r²SCAN+rVV10 run on cubic W3Mo (space group Pm-3n), (2 1 1) facet finished: E_surf = 4.0 J/m2